PdSe (palladium(II) selenide) in #164, Cu dopant on a Pd site, 1 in 18 by PBE => DOS near E_F (about ±0.4 eV) 0.564 states/eV per atom
HfPtSe3Te in #156, Y dopant on a Hf site, 1 in 4 by PBE => DOS near E_F (about ±0.4 eV) 0.158 states/eV per atom
TaVC in #164, Mo dopant on a vanadium site, 1 in 8 by PBE => DOS near E_F (about ±0.4 eV) 0.452 states/eV per atom
GeSSe in #156, P dopant on a S site (site 1 of 2), 5.56% P by PBE+D3(BJ) => DOS near E_F (about ±0.4 eV) 0.244 states/eV per atom
TiNb3Al2C2 in P3m1, Ge substituting for Al (next to 6 Al, 3 Nb and 3 Ti), 1 in 8 by PBE => DOS near E_F (about ±0.4 eV) 0.358 states/eV per atom
ordered Ti0.5Zr0.5N in #123 by PBE => DOS near E_F (about ±0.4 eV) 0.424 states/eV per atom
Ti3HfCN3 in #160, neutral Ti-on-Hf antisite, 32-atom cell by optB86b-vdW => DOS near E_F (about ±0.4 eV) 0.376 states/eV per atom
CuAlSn2O6 in #146 by PBE => DOS near E_F (about ±0.4 eV) 0.143 states/eV per atom